Computed values

| Formula | Symmetry | Method | ΔEf [eV atom⁻¹] |
|---|---|---|---|
| La2FeAl4Ge2 | I4/mmm, No. 139 | DFT-r2SCAN | -0.55 |
| NpBrClF | R3m | r2SCAN+rVV10 | -2.89 |
| CuPdTe2 | C2/m, No. 12 | DFT-r2SCAN | -0.19 |
| Y4GaSbTe2 | P2/m, No. 10 | r2SCAN+rVV10 | -1.35 |
| Na4PbCe3S8 | R-3m, No. 166 | DFT-r2SCAN | -1.81 |
| Na4TlIn3O8 | R-3m, No. 166 | DFT-r2SCAN | -1.71 |
| Th7Ni3 | P63mc | DFT-r2SCAN | -0.26 |
| K6SI2Cl2 | C2/m, No. 12 | r2SCAN+rVV10 | -1.74 |
| Sr4Pd | I4/mmm | r2SCAN+rVV10 | -0.27 |
| neptunium trihydride | Cmc21, No. 36 | DFT-r2SCAN | -0.59 |
| Mg2Rh5GaSi2 | P4/mbm, No. 127 | DFT-r2SCAN | -0.79 |
| LiAlSiO4·H2O | Pna21 | DFT-r2SCAN | -2.44 |
| KCrSe2 | R-3m, No. 166 | DFT-r2SCAN | -1.13 |
| AgCd2AlSe4 | I-42m, No. 121 | r2SCAN+rVV10 | -0.72 |
| ScTi2Ru | Immm, No. 71 | DFT-r2SCAN | -0.39 |
| CaNpO4 | C2/m | DFT-r2SCAN | -3.23 |
| Y8Ge3AsS4 | R-3m, No. 166 | DFT-r2SCAN | -1.81 |
| barium neodymium niobate | Fm-3m, No. 225 | DFT-r2SCAN | -3.28 |
| CaPt3Al6 | P21/m, No. 11 | DFT-r2SCAN | -0.91 |
| Fr3WH7 | Fmm2, No. 42 | DFT-r2SCAN | -0.15 |
| NiPdSi2 | P21/m | DFT-r2SCAN | -0.47 |
| Ra3TeSe2 | P-3m1, No. 164 | r2SCAN+rVV10 | -2.16 |
| Rb2LiVTe4 | Fddd, No. 70 | r2SCAN+rVV10 | -0.89 |
| DyPt8P2 | C2/m, No. 12 | DFT-r2SCAN | -0.72 |